Simulation summary

| formula | system | theory | result |
|---|---|---|---|
| gaseous AlCpH2 | name: (cyclopentadienyl)dihydridoaluminium | ωB97X-D3(BJ) | min. Al-C distance (centre to ligand) 2.228 angstrom; maximum centre-to-ligand Al–C distance 2.335 angstrom; central atom–ligand distance d(Al–H) 1.589 angstrom; min ∠(Cp–Al–H) 120 degrees; max ∠(Cp–Al–H) 127 degrees; angle between two Al–H bonds 113 degrees |
| gaseous AlCpI2 | - | PBE0-D3(BJ) | closest aluminum-carbon contact between central atom and ligand 2.214 angstrom; maximum Al-C bond length (center to ligand) 2.234 angstrom; Al-L bond length (L = I donor atom, central Al) 2.517 angstrom; partial charge on the central Al from intrinsic atomic orbitals 0.78 e; net Bader charge on the Al center 2.27 e |